{"formula": "RuAl2", "sg": "Fddd, no. 70", "case": "Pb atom occupying a Ru lattice site, 1/8 substitution", "xc": "r2SCAN+SOC", "remark": "doubtful: it includes the strain energy of another functional's geometry", "substitutional energy [eV]": 6.68}
{"formula": "MgTa2S4", "sg": "Imm2", "case": "Sb substituting for S (4-fold site), 1 in 20", "xc": "r2SCAN+SOC", "remark": "doubtful: it includes the strain energy of another functional's geometry", "substitutional energy [eV]": 3.19}
{"formula": "Ag3PS4", "sg": "Pmn21", "case": "Rh substituting for P, 1 in 4", "xc": "r2SCAN+SOC", "substitutional energy [eV]": 1.57}
{"formula": "laitakarite (Bi4Se3)", "case": "Na atom occupying a Bi lattice site (6-fold site), 1/16 substitution", "xc": "SCAN+rVV10", "substitutional energy [eV]": -1.51}
{"formula": "ordered Ti5Ge1.5Si1.5", "sg": "P-62m, no. 189", "case": "Ni atom occupying a Si lattice site, 1/6 substitution", "xc": "PET-OMat-S (machine-learned potential)", "substitutional energy [eV]": 1.70}
{"formula": "HfGeO4", "sg": "C2/c, no. 15", "case": "Ag atom occupying a Hf lattice site, 1/4 substitution", "xc": "r²SCAN", "substitutional energy [eV]": 14.50}
{"formula": "cubic CaSiO3 perovskite", "sg": "Pm-3m", "case": "Ta substituting for Ca, 1 in 8", "xc": "r2SCAN+D3(BJ)", "remark": "doubtful: the cell's symmetry or starting geometry may have kept it from a lower structure", "substitutional energy [eV]": 9.92}
{"formula": "orthorhombic CdP2", "case": "Au atom occupying a Cd lattice site, 1/8 substitution", "xc": "BEEF-vdW", "remark": "doubtful: it includes the strain energy of another functional's geometry", "substitutional energy [eV]": 0.95}
{"formula": "Sn3GeSi6", "sg": "Cm", "case": "Ga substituting for Sn (site 1 of 3), 1 in 9", "xc": "N12", "substitutional energy [eV]": -0.06}
{"formula": "zinc-blende BeSe", "sg": "F-43m", "case": "P substituting for Be, 1 in 27", "xc": "GGA-PBEsol", "substitutional energy [eV]": 4.79}
{"formula": "Ca2IrRh3", "sg": "R-3m, no. 166", "case": "Pt atom occupying an Ir lattice site, 1/4 substitution", "xc": "PET-OMat-S (machine-learned potential)", "substitutional energy [eV]": -0.97}
{"formula": "CsSiP2O7F", "sg": "P21, no. 4", "case": "Sb atom occupying a P lattice site (site 2 of 2), 1/8 substitution", "xc": "r²SCAN", "remark": "doubtful: the cell isn't fully relaxed", "substitutional energy [eV]": 5.15}
{"formula": "Cs3RbHg2Sn2", "sg": "Pm, no. 6", "case": "Sr atom occupying a Rb lattice site, 1/4 substitution", "xc": "r²SCAN", "substitutional energy [eV]": 0.12}
{"formula": "Ta8V", "sg": "I4/mmm", "case": "Sc substituting for Ta (14-fold site), 1 in 24", "xc": "PET-OMAD-S (machine-learned potential)", "substitutional energy [eV]": 0.69}
{"formula": "zinc-blende InAs", "sg": "F-43m", "case": "Hg substituting for In, 1 in 16", "xc": "HSE", "remark": "doubtful", "substitutional energy [eV]": 1.57}
{"formula": "Sc3InO2", "sg": "Pmmn, no. 59", "case": "Cd atom occupying an In lattice site, 1/4 substitution", "xc": "r2SCAN+D3(BJ)", "substitutional energy [eV]": 0.51}
{"formula": "InGa4AlP6", "sg": "C2, no. 5", "case": "Mg atom occupying an In lattice site, 1/4 substitution", "xc": "PET-MAD-S 1.6 (machine-learned potential)", "substitutional energy [eV]": -0.17}
{"formula": "ordered Sr0.5Ca1.5Zn", "sg": "P4mm, no. 99", "case": "Au atom occupying a Zn lattice site (next to 4 Ca and 4 Sr), 1/8 substitution", "xc": "r²SCAN", "substitutional energy [eV]": -1.21}
{"formula": "TaRuRhNi", "sg": "Pmmm, no. 47", "case": "Ag atom occupying a Ru lattice site, 1/8 substitution", "xc": "r²SCAN", "substitutional energy [eV]": 0.93}
{"formula": "Cr3Si-type Nb3Al", "case": "Pb atom occupying an Al lattice site, 1/8 substitution", "xc": "SevenNet-0 (machine-learned potential)", "substitutional energy [eV]": 1.24}
{"formula": "Y2ScAg", "sg": "P4/mmm, no. 123", "case": "Cd atom occupying a Sc lattice site, 1/8 substitution", "xc": "GGA-PBEsol", "substitutional energy [eV]": -0.64}
{"formula": "ordered CdSe0.625Te0.375", "sg": "Pm, no. 6", "case": "P atom occupying a Se lattice site (site 1 of 5), 1/10 substitution", "xc": "N12", "remark": "doubtful: it includes the strain energy of another functional's geometry", "substitutional energy [eV]": 1.91}
{"formula": "CoNiCuAl2", "sg": "P3m1, no. 156", "case": "Pt atom occupying a Cu lattice site, 1/6 substitution", "xc": "GGA-PBEsol", "substitutional energy [eV]": -1.02}
{"formula": "zircon-type ZrSiO4", "case": "Bi atom occupying a Si lattice site, 1/8 substitution", "xc": "N12", "substitutional energy [eV]": 9.18}